At the LAK on r2SCAN geometries level, an O atom (bonded to 1 Ga and 3 Zn; 2.79 Å from the defect) at an O vacancy holding one H (charge +1; as H on metal; the missing O was bonded to 2 Ga and 1 Zn; nearest metals Ga at 1.8 Å, Ga at 2.0 Å, Zn at 2.7 Å, Zn at 2.9 Å and Zn at 3.2 Å) in amorphous InGaZnO4 (cooled at 3 K/ps) (remark: such values missed their lab check; a learned potential made the glass) shows a ¹⁷O quadrupole coupling constant (C_Q) of 2.41 MHz.